Simulation summary

According to ωB97X-D3(BJ), gaseous Ru(O2CH)2⁺ (quartet, cation of: bis(formato)ruthenium) has a Hirshfeld charge on Ru of 0.98 e, a Hirshfeld charge on each formato ligand of 0.01 e, a Hirshfeld spin population ρ<sub>spin</sub>(Ru) of 2.67 and a Hirshfeld spin population on each formato ligand of 0.17. At the ωB97X-D3(BJ) level, gaseous Ru(acac)2(CO)2 (name: bis(acetylacetonato)dicarbonylruthenium) shows a Hirshfeld charge on Ru of 0.45 e, a Hirshfeld charge on each acetylacetonato ligand of -0.23 e and a net charge on each carbonyl ligand from Hirshfeld population analysis of 0.00 e.